Computed values

| Formula | Space group | Method | Energy of mixing from Si5CGe4 and Sn5CGe4 in the I-4 structure [meV/atom] |
|---|---|---|---|
| Sn$_4$SiCGe$_4$ | P1 | r2SCAN | 5.573 |